First-principles data

When orthorhombic La₇Ir₂Sn₂ (Imm2) is calculated with r2SCAN, the Drude plasma energy ħΩ_p is 1.40 eV, the square root of the mean-square Fermi velocity is 1.54 ×10⁵ m/s, the ρ·λ is 43.6 ×10⁻¹⁶ Ω m², the smallest principal plasma frequency is 1.12 eV, the maximum plasma frequency is 1.72 eV and the product of bulk resistivity and mean free path (ρ_0λ) along the optimal axis is 31.0 ×10⁻¹⁶ Ω m².